Calculated properties

Within GGA-PBEsol, the −2.4%-strained heterostructure on GaN with the barrier sequence (AlN)_12(GaN)_2, a top contact of NbC and In incorporated in channel plane 3 (remark: planes in order from the GaN) is found to have a two-dimensional carrier density n_2D of 21.6 10¹²/cm², a mean barrier height ⟨Φ_B⟩ of 2.17 eV, a minimum buckling height of the nitride planes of 0.60 Å, a depth of the two-dimensional electron gas of 5.75 Å and an intersubband spacing of 1.18 eV.

TaC/(AlN)_12/GaN (ε = −2%, In at channel plane no. 2) was studied in GGA-PBEsol (remark: planes in order from the GaN), where its two-dimensional carrier density n_2D equals 20.0 10¹²/cm², its mean barrier height ⟨Φ_B⟩ equals 2.11 eV, its minimum buckling height of the nitride planes equals 0.59 Å, its depth of the two-dimensional electron gas equals 3.61 Å and its intersubband spacing equals 1.03 eV.

Within LDA, NbN on nitride planes Al·Al·Al·Al·Ga·Al on GaN at +0% strain, In in channel plane 2 (remark: planes in order from the GaN) is found to have a two-dimensional carrier density n_2D of 5.44 10¹²/cm², a minimum buckling height of the nitride planes of 0.54 Å, a depth of the two-dimensional electron gas of 3.57 Å and an intersubband spacing of 0.804 eV.